Computed values

substitutional Zr on Ti sites at the (113) twin boundary of C54-TiSi2, Ti replaced by the solute 3.5 Å from the plane of the boundary, one solute every 0.72 nm², axes a, b, c in order of increasing length by DFT-r2SCAN (remark: not checked against measurements) -> impurity segregation energy with respect to a substitutional lattice site in bulk TiSi2 (negative if bound) 0.02 eV
B substituting for Si at the coincidence interface of C54 TiSi2(001) with N-terminated TiN(111), one solute atom per 1.38 nm², matched at 7:19 surface cells, rotated by 4.2°, TiN strained by -3.1% and -3.6%, with a the shortest axis and c the longest by DFT-PBEsol (remark: not checked against measurements; an idealized interface, with no sites tried inside the TiN; the solute relaxes over 1 Å off that site) -> E_seg at the most stable segregation site, relative to a substitutional site in bulk TiSi2 (negative if bound) -1.42 eV
W-for-Si substitutional defect at the coincidence heterointerface between C54 TiSi2(001) and Si-terminated 3C-SiC(111), replacing Si at a distance of 3.3 Å from the interface plane, one solute per 0.59 nm², 3:7 surface-cell ratio, relative rotation 10.7°, SiC under 1.6% and 1% strain, lattice constants a < b < c by DFT-r2SCAN (remark: not checked against measurements; an idealized interface, with no sites tried inside the SiC) -> impurity segregation energy with respect to a substitutional lattice site in bulk TiSi2 (negative if bound) -1.04 eV